Calculated properties

Ru(cymene)(chd) adsorbed on Ru(10-11), chd: 1,3-cyclohexadiene, cymene: p-cymene
functional: rev-vdW-DF2
remark: this method missed its lab check on binding energies
harmonic-oscillator adsorption free energy at 10 Pa, 200 °C: -0.62 eV
harmonic-oscillator adsorption free energy at 10 Pa, 300 °C: -0.32 eV
harmonic-oscillator adsorption free energy at 10 Pa, 400 °C: -0.02 eV

aqueous species Te(HPO₄)(OH)₅⁻, octahedral, singlet, ligand bound by 1 phosphoryl O, protonated at phosphoryl O; ligand, in any protonation state: phosphate
functional: ωB97M-V/SMD//B3LYP-D4 with no outer waters
Wiberg bond order from Te to the ligand's phosphoryl O: 0.53
lowest Wiberg index between tellurium and a hydroxo ligand: 0.58
largest Te–hydroxide Wiberg bond order: 0.67

amorphous-phase InGaZnO₄, O atom (bonded to 2 In and 1 Ga at 1.83 to 2.25 Å), defect-free, quenched sample 3
functional: HSE06 on r2SCAN geometries
remark: such values missed their lab check; a learned potential made the glass
C_Q(¹⁷O): 3.58 MHz

non-crystalline In-Ga oxide of metal composition In:Ga = 2:1, O atom (neighbours Ga at 1.86 Å (which has 4 O), Ga at 1.88 Å (4 O), In at 2.08 Å (5 O); 1.87 Å from the defect) at an O vacancy (charge +2; the missing O was bonded to 3 In and 1 Ga; nearest metals Ga at 2.1 Å, In at 2.4 Å, In at 2.6 Å, Ga at 3.2 Å and In at 3.3 Å)
functional: r2SCAN ΔSCF
remark: not checked against measurements; a learned potential made the glass; without the cell's charged background, about 0.2 eV higher per unit of positive charge
ΔBE(O 1s) relative to the O mean in the defect-free film: 0.90 eV

clean molybdenum (110) surface, ordered monolayer of the carboxylic acid C12H24O3 (R-COOH → RCOO* + ½ H2, R = 11-hydroxyundecyl), 4.77 molecules per nm², 1 per cell
functional: BEEF-vdW on rev-vdW-DF2 geometries
remark: this kind of calculation missed its lab check; such changes were mostly too negative; a carboxylate has bent over, and binds through its carbon too
change in work function after coating (Δφ): -0.52 eV

the gas-phase ion-pair formation e⁻ + Nb(NEt2) → Nb⁻ + NEt2⁺ (rearranged) + e⁻
functional: PBE0-D3(BJ)//ωB97X-D3(BJ)
remark: not checked against measurements; an atom's spin-orbit lowering may be too small
thermochemical threshold E_th(0 K): 8.00 eV

cation-anion co-doped m-Hf₀.₅Zr₀.₅O₂ (P21/c), Ta on 3.12% of cation sites, N on 1.56% of anion sites, stress-free, one quasi-random Zr16Hf15TaO63N cell
functional: DFT-PBEsol
remark: not checked against measurements
theoretical bandgap (counting any defect levels): 3.50 eV

intermetallic Al₃Li [Pm3̄m, No. 221], Al_Li–Li_i defect pair, lowest such form found
functional: PBEsol + dilute-defect thermodynamics
remark: not checked against measurements
effective formation energy at 300 °C in the stoichiometric crystal: 2.17 eV
effective defect formation energy E_f,eff from the local Arrhenius slope of concentration at 300 °C, off-stoichiometric with 0.2 at.% excess Al: 2.15 eV
effective defect formation energy E_f,eff from the local Arrhenius slope of concentration at 300 °C, off-stoichiometric with 0.2 at.% excess Li: 2.19 eV

amorphous In-Ga-Zn oxide (In:Ga:Zn = 3:1:1), In atom (bonded to 4 O and 1 H; to 5 O without the defect; 1.79 Å from the defect) at an O vacancy holding two H (charge 0; as two H on metals; the missing O was bonded to 2 In and 2 Zn; nearest metals Zn at 1.9 Å, In at 2.2 Å, Zn at 2.5 Å, In at 2.5 Å and Zn at 3.0 Å)
functional: HSE06 on r2SCAN geometries
remark: such values missed their lab check, which had only other elements; a learned potential made the glass
indium-115 quadrupolar coupling C_Q: 310 MHz

SiH(NMe2)3 adsorbed on Si(111), with one H on each top Si atom, coverage 0.87 per nm², intact
functional: r2SCAN+rVV10
slab deformation energy: 0.02 eV
adsorbate preparation energy: 0.02 eV
interaction energy between the distorted adsorbate and distorted surface: -0.52 eV
non-local dispersion part of the adsorption energy: -0.44 eV

wurtzite AlN [P63mc], As on N's site
functional: DFT (r2SCAN)
remark: this charge state isn't settled
Bader charge of the As atom in charge state +3: -0.74 e

the reaction Ni(PF3)4(g) + 6 SiH2I2(g) → NiSi2(s) + 4 SiHI3(g) + 4 PF3(g) + 4 H2(g)
functional: ωB97M(2) with measured sublimation enthalpies and rev-vdW-DF2's formation energy of the solid
remark: the same calculation in ωB97M-V missed its lab check
enthalpy of reaction at 298 K: 2.31 eV

gaseous BeCl2⁺, doublet, cation of: beryllium dichloride
functional: ωB97X-D3(BJ)
shortest distance from the central beryllium atom to a ligand chlorine atom: 1.759 Å
center-to-ligand d_max(Be–Cl): 1.933 Å
angle between two Be–Cl bonds: 180 degrees

gaseous Ru(CO)⁺, quartet, cation of: carbonylruthenium
functional: ωB97X-D3(BJ)
Ru–C separation: 1.948 Å

amorphous In-Ga-Zn oxide (In:Ga:Zn = 10:1:1), O atom (bonded to 3 In at 2.02 to 2.13 Å), defect-free, quenched sample 2
functional: DFT (r2SCAN)
remark: such values missed their lab check; a learned potential made the glass
C_Q(¹⁷O): 4.55 MHz
asymmetry parameter of the nuclear quadrupole interaction: 0.10

a Si vacancy near the interface of pseudomorphic Si0.5Ge0.5 on Si(001), 7.7 Å into the Si0.5Ge0.5 from interface 1, at a site bonded to 2 Ge + 2 Si
functional: hybrid DFT (HSE06)
remark: one site in one model; this method missed its lab check
(-1/-2) charge transition level above the Si VBM: 1.16 eV
depth of the (-1/-2) transition level below the Si conduction band edge: -0.03 eV

W3 cluster on freestanding monolayer MoS₂ with one in 16 top S atoms missing, lowest form found, unreacted with the surface
functional: rev-vdW-DF2
remark: the same calculation in r2SCAN+rVV10 missed its lab check; rests on an intact structure that is metastable against reacting with the surface; the flat form isn't level
energy per metal atom referenced to the bulk phase of the metal: 3.08 eV
cluster binding energy per atom with respect to atoms in vacuum (> 0 if bound): 5.65 eV

hexagonal CdS, Fe at an interstitial site
functional: DD-RSH-CAM
r_min(Fe–S), charge state q = +2: 2.54 Å
r_min(Fe–S), charge state q = +1: 2.30 Å

the aqueous equilibrium [Ce(C3H3O4)(H2O)7]²⁺ + H2O ⇌ [Ce(C3H2O4)(H2O)8]⁺ + H⁺, ligand, in any protonation state: malonate
functional: r2SCAN-D4/SMD//B3LYP-D4 with 12 explicit outer waters
remark: the same calculation in ωB97M-V/SMD missed its lab check; the method's mean absolute error on like measurements is 2.6 log units; Ce's f orbital was held fixed, which can move it by several kJ/mol
ionisation constant pKa at 25 °C: 1.2

Si₃N₄, lattice Si atom given an initial recoil energy, β-Si3N4 structure, bonded to 4 N, 182-atom cell at 0 K, kicked about 3° off [-1010], 55° from pointing at a bonded neighbour, on a line that passes 0.9 Å from the N atom 3.2 Å ahead, one trajectory after a recoil of 74 eV
functional: r2SCAN molecular dynamics
time at which the potential energy reaches its maximum: 65.8 fs
PKA displacement at the potential energy maximum: 5.11 Å
minimum N–N distance reached in the cell: 2.15 Å
minimum N–Si distance reached in the cell: 1.24 Å
minimum Si–Si distance reached in the cell: 1.63 Å

[Ni(OH)₂(H₂O)₄]⁰(aq), octahedral, triplet
functional: B3LYP-D4/C-PCM with 12 explicit outer waters
average nickel–hydroxide bond distance: 2.050 Å
mean Ni–O(water) bond distance: 2.148 Å
⟨n_HB⟩ donated to outer-shell waters: 8
average number of HBs accepted from the outer solvating waters: 6.3

OH-terminated amorphous SiO₂ (4.1 OH nm⁻²), reaction [C2F3O2]* + Ru(EtCp)2 → EtCp* + [C2F3O2]Ru(EtCp) (Ru(EtCp)2 = bis(ethylcyclopentadienyl)ruthenium) at a full inhibitor layer of CF3COOH (bound by CF3COOH + OH* → C2O2F3* + H2O; 3.4 per nm²), less one molecule per cell,, 1.45 nm² cell, gas at 10 Pa
functional: transition-state theory on optB88-vdW//r2SCAN+rVV10
remark: not checked against measurements; a higher saddle may lie on the way; from a constrained structure, not a true saddle; one patch of a glass that a learned potential made; the by-product is still bonded; the separated products may be too high; the slab has a lower form; with estimated vibrations
common logarithm of the net per-site reaction rate in s⁻¹ at 150 °C, competition from other reactions ignored: -26.1
common logarithm of the net per-site reaction rate in s⁻¹ at 250 °C, competition from other reactions ignored: -20.5
common logarithm of the net per-site reaction rate in s⁻¹ at 350 °C, competition from other reactions ignored: -16.7

8-formula-unit SrTiO₃ perovskite supercell with 4 Ca substituted for Sr, one quasi-random cell, (001) film clamped to the lattice of SrVO3, space group Pm, pseudocubic axes a ≤ b
functional: DFT (LDA)
remark: the same calculation in r2SCAN+rVV10 missed its lab check; the perovskite cell's tilts and polarity may come from its cation order; for one orientation of the dopants; the cell is polar, so this may be a frozen ferroelectric's response; r2SCAN+rVV10 missed a lab check of how strain shifts anatase's soft mode; omits the quantum motion that keeps real SrTiO3 non-polar
a-axis soft-mode frequency: 100 cm^-1
wavenumber of the soft transverse optical phonon polarised along b: 91 cm^-1
c-axis soft-mode frequency: 116 cm^-1
fraction of the a-axis ionic permittivity due to the soft mode: 0.18
proportion of the ionic dielectric response along b arising from the soft phonon: 0.28
soft-mode fraction of the ionic dielectric constant along c: 0.19

HfSiO4 [I41/amd], interstitial H next to interstitial H, charge 0, atom: O with 1 Si at 1.62 Å and 2 Hf at 2.21 to 2.28 Å, 1.9 Å from the defect
functional: DFT (r2SCAN)
QTAIM atomic charge of O in the ground state: -1.49 e
Bader charge difference Δq of O (defective minus pristine crystal): -0.01 e

clean copper (111) surface, ordered monolayer of the sulfonic acid C4H10O3S (R-SO3H → RSO3* + ½ H2, R = butyl)
functional: optB88-vdW on rev-vdW-DF2 geometries
remark: not checked against measurements; a small difference, which magnifies errors
reaction energy ΔE_r per molecule inserted into the monolayer (from 3.64 to 4.55 molecules/nm², negative if downhill): -1.9 eV
reaction energy ΔE_r per molecule inserted into the monolayer (from 4.55 to 5.21 molecules/nm², negative if downhill): -0.9 eV

Cu–Rb pair (neutral atoms, isolated), lowest electronic state found
functional: scalar-relativistic r2SCAN
HOMO energy at 0.6 Å: -2.87 eV
HOMO energy at 0.7 Å: -3.09 eV
HOMO energy at 0.8 Å: -3.27 eV
HOMO energy at 0.9 Å: -3.43 eV
HOMO energy at 1 Å: -3.46 eV
HOMO energy at 1.1 Å: -3.43 eV

pristine W(110), reaction HfCp(NMe2)3 → C11H22HfN3* + H* (by C-H scission; HfCp(NMe2)3 = (cyclopentadienyl)tris(dimethylamido)hafnium) at a full inhibitor layer of acetylacetone (enol) (bound by Hacac → C5H7O2* + ½ H2; 2.7 per nm²), less one molecule per cell,, 1.48 nm² cell, gas at 10 Pa
functional: transition-state theory on rev-vdW-DF2//r2SCAN+rVV10
remark: not checked against measurements; assumes that the H is carried off; with estimated vibrations
common logarithm of the net per-site reaction rate in s⁻¹ at 150 °C, competition from other reactions ignored: 0.0
common logarithm of the net per-site reaction rate in s⁻¹ at 250 °C, competition from other reactions ignored: 1.1
common logarithm of the net per-site reaction rate in s⁻¹ at 350 °C, competition from other reactions ignored: -0.2

V_O with 2 N substituting for 2 adjacent O, near the amorphous HfO₂/amorphous In₂O₃ interface, 2.4 Å into the amorphous In2O3 from interface 1
functional: HISS
remark: one site in one model; the glass itself may hold the carrier; a nearby site is lower; a lower state of another sort isn't counted; the same calculation in HSE06 missed its lab check
ε(+3/+2) − E_VBM, a-In₂O₃: 2.04 eV

[OsO₄]⁰(aq), tetrahedral, singlet
functional: ωB97M-V/SMD//B3LYP-D4 with 12 explicit outer waters
remark: a relaxation didn't converge
mean IAO-derived total charge carried by the outer-shell waters: 0.00 e

fluorinated monoclinic HfO2(-111), with 18.3 F per nm², ligand transfer F* + BCl3 → Cl* + BFCl2, which hands Cl to a top Hf atom (originally bonded to 5 F and 3 O; already with 1 Cl in place of as many F), 1.31 nm² cell
functional: r2SCAN+rVV10
remark: a surface atom is also pulled from its site; the starting surface has a lower form; the surface is metastable, as it has a lower form
ΔZPE of reaction (separated reactants → separated products): 0.01 eV

an adatom of Ga on free-standing monolayer GaS
functional: hybrid DFT (HSE06)
remark: not checked against measurements
formation energy for q = 0 with μ_Ga = E(bulk Ga): 2.10 eV
E_f (q = 0, Ga-rich): 2.10 eV
E_f (q = 0, S-rich): 3.64 eV

dissociative electron attachment to gas-phase ClOF yielding O⁻ and ClF
functional: B2GP-PLYP-D3(BJ)//ωB97X-D3(BJ)
remark: not checked against measurements
thermochemical threshold E_th(0 K): 0.24 eV